Formula & Symmetry & Case & Theory & Remark & Result \\
\hline
Nb₅MoC₃B₃ & P3m1 & - & GGA-PBEsol & doubtful: it includes the strain energy of another functional's geometry & energy of formation -0.5 eV per atom \\
LuScSi₂O₇ & C2 & shear strain of +3.6% between the [010] and [001] directions & GGA-PBEsol & - & computed smallest direct gap 4.806 eV \\